{"formula": "InGaAlP3", "sg": "P3m1", "case": "+2% biaxial strain in the (0001) plane", "xc": "GFN1-xTB (tight binding)", "mean atomic volume [Å3/atom]": 23.7}